Task: estimate the r2SCAN meta-GGA result for the point defect v_Mo⁰ (next to 2 Mo, 1 S and 5 Te) in a sheet of Mo4 S1 Se1 Te6 (vs. pure elements, 24 atoms/cell) (remark: doubtful: it includes the strain energy of another functional's geometry).
Answer: E_f 2.0 eV

Q: What does GGA-PBEsol give for the point defect S_C⁰ in Al2 C1 S1 (R3m) (vs. pure elements, 28 atoms/cell)?
A: The E_f is -1.0 eV.